interstitial oxygen close to the interface of a-HfO2 on 1L WSe2, 0.1 Å into the monolayer WSe2 from interface 1, bonded to 1 Hf + 1 Se at charge 0, bonded to 3 Hf at charge -2
functional: HSE06+D3(BJ)
remark: one site in one model; one charge is only metastable; includes a wider rearrangement of the stack; the defect moves or rebonds away from this site; not converged with the cell's size; its depth differs with its charge; this method missed its lab check; includes rebonding
vertical level for charge -1 → -2 above the VBM of monolayer WSe2: 1.05 eV
lattice relaxation energy following the vertical -1 → -2 transition: 2.30 eV
ΔQ (-1/-2): 30.3 amu^½ Å

an O vacancy near the interface of amorphous Al2O3 on monolayer WSe2, 4.1 Å into the amorphous Al2O3 from interface 1, at a site bonded to 4 Al
functional: HSE06+D3(BJ)
remark: one site in one model; a metastable level; this method missed its lab check; includes rebonding
vertical level for charge 0 → +1 above the VBM of monolayer WSe2: -0.42 eV
lattice relaxation energy following the vertical 0 → +1 transition: 2.06 eV
ΔQ (+1/0): 9.4 amu^½ Å